Calculated properties

BaHfH$_{6}$ (P2/c) / r2SCAN meta-GGA / NN Hf–H separation 1.92 angstrom / NN Ba–H separation 2.52 angstrom